First-principles data

## tetragonal Ir2Rh (I4/mmm, tetragonal)
HSE results
E_f: -0.02 eV per atom

## tetragonal Ir2Nb (I4/mmm, tetragonal)
vdW-DF results
D(E) averaged from about 0.2 eV below to about 0.2 eV above EF: 1.551 states/eV per atom
mean magnitude of the group velocity on the Fermi surface: 2.398 10⁵ m/s